First-principles data

At the PBEsol on HSE06 geometries level, a N-on-O substitution (N(O)) in cubic indium oxide (charge +3, spin 1, about C1 symmetry, nucleus: In with 5 O at 2.09 to 2.19 Å, 3.43 Å from the atom with the most spin) shows a quadrupolar coupling constant CQ of ¹¹⁵In of 293 MHz and a Voronoi spin population of the atom of 0.008 electrons.

At the DFT-HSE06 level, a missing Zn atom (v(Zn)) in IGZO (InGaZnO4) (P2/m) (Ga and Zn ordered in rows, charge +1, spin 1/2, about C1 symmetry, nucleus: In with 6 O at 2.15 to 2.23 Å, 4.69 Å from the atom with the most spin) (remark: the state is in doubt) shows a quadrupolar coupling constant CQ of ¹¹⁵In of 193 MHz, an asymmetry parameter η of 0.45 and a Voronoi spin population of the atom of 0.000 electrons.